DFT results

compound & space group & system & method & remark & result \\
\hline
low-density amorphous InGaZnO$_{4}$ (4.75 g/cm³) & - & Ga atom (bonded to 4 O; 3.90 Å from the defect) at an O vacancy holding one H (charge -1; as H on metal; the missing O was bonded to 1 In and 2 Ga; nearest metals Ga at 1.6 Å, Ga at 1.8 Å, In at 2.3 Å, Zn at 3.2 Å and Zn at 3.2 Å) & DFT-r2SCAN & not checked against measurements; a learned potential made the glass; metals trap two of the electrons, and in HSE06 such forms are almost never as stable as charge +1; without the cell's charged background, about 0.2 eV higher per unit of positive charge; with the core hole its sign may differ & initial-state Ga 1s core-level binding energy shift relative to the Ga average in the defect-free film -0.17 eV; Ga 1s BE shift (initial state only, same atom, defective minus pristine) -0.01 eV \\
carbon (C) & Fd$\bar{3}$m, No. 227 & substitutional gallium dopant, total magnetization (μB): 1 for q = 0, 0 for q = -1 & DFT-HSE06 & such values missed their lab check & luminescence band width at 0 K for capture of an electron by the defect with charge 0 0.35 eV \\
aqueous cleavage of the Si-N bond of Si(OH)2-NH in the ring Si(OH)2NH(SiH2NH)2 (a cluster model of silicon nitride) by F⁻ & - & 3 additional explicit H₂O, etchant at 1 mol L⁻¹, associative reaction path & PBE0-D3(BJ)/SMD//B3LYP-D4 & this method missed its lab check; the change with temperature is unreliable; ωB97M-V's Si-N barriers are far below those from measured etch rates & base-10 logarithm of the per-bond Eyring rate in s⁻¹ at 80 °C and an etchant concentration of 1 mol L⁻¹ 1.5 \\
bare Mo(110) slab & - & reaction [O]* + Ru(tmm)(CO)3 → [O]Ru(tmm)(CO)2* + CO (Ru(tmm)(CO)3 = tricarbonyl(trimethylenemethane)ruthenium) at a full inhibitor layer of acetic acid (bound by AcOH → C2H3O* + O* + ½ H2; 3.9 per nm²), less one molecule per cell,, supercell area of 1.54 nm² & rev-vdW-DF2//r2SCAN+rVV10 & not checked against measurements; from a constrained structure, not a true saddle; the top may be a constrained point on the way into the layer & E$_{TS}$ relative to the separated reactants 0.31 eV \\
gas-phase dissociative electron attachment e⁻ + SnH(OMe)2 → Sn(OMe)2⁻ + H & - & - & ωB97M-V//ωB97X-D3(BJ) & not checked against measurements & thermochemical threshold E$_{th}$(0 K) 0.24 eV \\
the gas-phase dissociation InCl2(OH) → InCl2 + OH & - & - & r2SCAN-D4//ωB97X-D3(BJ) & not checked against measurements & bond strength (BDE, 0 K) 3.33 eV \\
methylated amorphous SiO2 (a model of SiOCH), with 2.8 Si-CH3 and 1.4 OH per nm² & - & reaction Ru(PhEt)(Et-chd) → Ru(PhEt)* + Et-chd (Ru(PhEt)(Et-chd) = (1-ethyl-1,4-cyclohexadiene)(ethylbenzene)ruthenium) at a full inhibitor layer of bis(dimethylamino)dimethylsilane (bound by SiMe2(NMe2)2 + H* → SiC4H12N* + C2H7N; 0.7 per nm²), 1.45 nm² cell, gas at 10 Pa & transition-state theory on optB88-vdW//r2SCAN+rVV10 & not checked against measurements; a spectator ligand has slipped on or left its metal; no saddle was found; one patch of a glass that a learned potential made; the products lie above the transition state; the slab may have a lower form; with estimated vibrations & log10 of the site-normalized net reaction rate in s⁻¹ at 150 °C, with competing channels neglected -36.4; log10 of the site-normalized net reaction rate in s⁻¹ at 250 °C, with competing channels neglected -29.4; log10 of the site-normalized net reaction rate in s⁻¹ at 350 °C, with competing channels neglected -24.7 \\
reaction C2* → 2 C* on Si/Ti-terminated C54-TiSi2(131) (axes a < b < c) & - & - & RPBE//rev-vdW-DF2 & the saddle has no imaginary mode on a rigid slab; the surface itself rearranges; a much lower path may exist & activation barrier relative to the adsorbed reactant 1.74 eV \\
Cl-decorated Σ5 (210)[001] symmetric tilt GB in face-centred cubic Cu & - & occupying Cu lattice sites, 1.17 solutes per nm² & r2SCAN + Landauer transport & this method missed its lab check on pure metals' clean boundaries; may not be converged & change in specific resistance relative to the clean grain boundary 0.176 fΩ m²; resistance-area product 0.317 fΩ m²; mean electron reflection probability 26.8 %; Landauer conductance per unit area 0.8470 ×10¹⁵ S/m² \\
Al(acac)(CH3)2 adsorbed on Ru(0001) & - & acac: acetylacetonate & optB88-vdW//rev-vdW-DF2 & the same calculation in rev-vdW-DF2 missed its lab check; a pose with a barely broken bond is lower; some starts fell apart, so it may be short-lived & E$_{ad}$ (negative = bound) -2.18 eV; E$_{f}$ (vs. Al(s), CH$_{4}$(g), H$_{2}$O(g), H$_{2}$(g)) 2.13 eV \\
NH$_{2}$/H-terminated Si(100)-(2×1) (one of each per dimer, all NH$_{2}$ on the same side of the dimer row) & - & reaction N-H* + AlMe2(OiPr) → N-AlMe(OiPr)* + CH4 (first ligand exchange), simulation cell of area 1.18 nm² & transition-state theory on HSE06-D3(BJ)//r2SCAN+rVV10 with a ωB97M-V cluster correction & r2SCAN+rVV10 missed its lab check on barriers & log10 of the first-order rate constant in s⁻¹ for barrier crossing from the adsorbed state at 100 °C -3.4; log10 of the first-order rate constant in s⁻¹ for barrier crossing from the adsorbed state at 200 °C 0.0; log10 of the first-order rate constant in s⁻¹ for barrier crossing from the adsorbed state at 300 °C 2.3; log10 of the first-order rate constant in s⁻¹ for barrier crossing from the adsorbed state at 400 °C 3.9 \\
monoclinic HfO2 & P21/c & W on Hf's site next to a vacancy of O, in its lowest form at each charge & DFT-HSE06 & the supercell may bias an open shell's anisotropy; not checked against measurements & rate of change of formation energy with (001) in-plane biaxial tensile strain at charge 0 71 meV/%; formation energy change per unit tensile strain under [100] uniaxial stress, defect charge 0 20 meV/% \\
corundum (aluminium oxide) & - & beryllium on the aluminum site & DD-RSH-CAM & this charge state isn't settled & nearest-neighbour distance d$_{NN}$ of Be (neighbour: O), charge +3 1.56 Å; Δr(Be) from the lattice site, q = +3 0.78 Å; nearest-neighbour distance d$_{NN}$ of Be (neighbour: O), charge +1 1.61 Å; Δr(Be) from the lattice site, q = +1 0.53 Å; nearest-neighbour distance d$_{NN}$ of Be (neighbour: O), charge 0 1.59 Å; Δr(Be) from the lattice site, q = 0 0.73 Å \\
splitting of CHCO* into co-products CH* and CO* on the (211) face of rhodium & - & - & rev-vdW-DF2 & this method missed its lab check & activation barrier relative to the adsorbed reactant 0.64 eV \\
Cr-for-Mo substitution in a freestanding monolayer of MoSi$_{2}$N$_{4}$ & - & - & DFT-HSE06 & such values missed their lab check & donor level (0/+1) above E$_{v}$ -0.14 eV; donor level (0/+1) below E$_{c}$ 2.42 eV; defect level ε(+1/0) with respect to the vacuum level -5.94 eV; acceptor level (-1/0) above E$_{v}$ 1.97 eV; acceptor level (-1/0) below E$_{c}$ 0.32 eV; defect level ε(0/-1) with respect to the vacuum level -3.83 eV \\
elementary step Ta(NH)F$_{4}$(ad) → TaF$_{4}$(ad) + NH(ad) on ε-TaN(10$\bar{1}$1) terminated by N atoms & - & - & RPBE//rev-vdW-DF2 & this method puts whole depositions too far uphill & reaction energy E$_{rxn}$, non-interacting separate adsorbates -0.39 eV \\
rock-salt LuS & Fm-3m & averaged over orientations, single crystal with fully diffuse surfaces & RPBE + a Boltzmann size-effect model & not checked against measurements; its bulk resistivity comes from a calculation that missed its lab check; the phonons aren't converged & thin-film resistivity at 295 K and 5 nm thickness 44.0 μΩ-cm; thin-film resistivity at 295 K and 10 nm thickness 39.0 μΩ-cm; thin-film resistivity at 295 K and 20 nm thickness 36.7 μΩ-cm; thin-film resistivity at 295 K and 50 nm thickness 35.4 μΩ-cm \\
B-doped wurtzite GaN with B on 25% of cation sites & - & zero stress, one Ga$_{36}$B$_{12}$N$_{48}$ special quasirandom structure (SQS) & r2SCAN+rVV10 & - & mean BEC of Ga perpendicular to c 2.61 e; mean transverse (Born) effective charge Z*$_{T}$ of Ga for displacement and polarization along c 2.78 e; mean BEC of B perpendicular to c 2.35 e; mean transverse (Born) effective charge Z*$_{T}$ of B for displacement and polarization along c 2.32 e; mean BEC of N perpendicular to c -2.54 e; mean transverse (Born) effective charge Z*$_{T}$ of N for displacement and polarization along c -2.66 e \\
F-terminated β-Ga$_{2}$O$_{3}$(010) (11.6 F/nm²) & - & reaction Ga* + F* + iPrOH(g) → Ga(OiPr)* + HF(g) at a top Ga atom (originally bonded to 3 F and 2 O), cell area 1.37 nm² & RPBE//r2SCAN+rVV10 & not checked against measurements; the surface is metastable, as it has a lower form & energy change on ligand uptake 0.10 eV \\
the gas-phase reaction InMe3(NH2Me) → InMe3 + MeNH2 & - & - & PBE0-D3(BJ) & - & length of the In-N bond to the dissociating ligand before dissociation 2.411 Å; total Wiberg-Mayer bond order to the leaving ligand 0.33; compliance-based force constant of the bond that breaks 59 N/m; sum of Bader atomic charges over the leaving ligand in the reactant 0.09 e; non-ZPE-corrected dissociation energy to fragments in their unrelaxed geometries 84 kJ mol⁻¹ \\
CCN(ads) → CN(ads) + C(ads) on Al-terminated Al$_{3}$Ti(110) & - & - & rev-vdW-DF2 & this method missed its lab check; a much lower path may exist & activation barrier relative to the adsorbed reactant 1.95 eV \\
wurtzite-structure (B4) CoO(0001) with 5.7 bridging OH per nm², standing in for the native oxide of cobalt & - & reaction Ru(EtCp)2 → C14H17Ru* + H* (by C-H scission; Ru(EtCp)2 = bis(ethylcyclopentadienyl)ruthenium) at a full inhibitor layer of aniline (bound by aniline + OH* → C6H6N* + H2O; 3.6 per nm²), 1.40 nm² surface unit cell, gas-phase pressure of 10 Pa & transition-state theory on HSE06-D3(BJ)//r2SCAN+rVV10 & not checked against measurements; an unconfirmed saddle; other bonds change too; with estimated vibrations & log10(k_−1/s⁻¹) for the reverse step at 250 °C 8.8 \\
surface step CH$_{3}$C(CH$_{3}$)CH$_{3}$(ads) → CH$_{3}$C(CH$_{2}$)CH$_{3}$(ads) + H(ads) on CsCl-structured RuSi(110) with mixed Ru/Si termination & - & - & r2SCAN+rVV10//rev-vdW-DF2 & not checked against measurements & reaction energy E$_{rxn}$, non-interacting separate adsorbates -0.11 eV \\
abstraction reaction NbF$_{5}$ + H → NbF$_{4}$ + HF in the gas phase & - & - & transition-state theory with Eckart tunneling on ωB97M-V//ωB97X-D3(BJ) & not checked against measurements & log10 k at 100 °C (high-pressure limit, k in cm³ molecule⁻¹ s⁻¹) -19.3; log10 k at 200 °C (high-pressure limit, k in cm³ molecule⁻¹ s⁻¹) -17.5; log10 k at 300 °C (high-pressure limit, k in cm³ molecule⁻¹ s⁻¹) -16.2; log10 k at 400 °C (high-pressure limit, k in cm³ molecule⁻¹ s⁻¹) -15.4 \\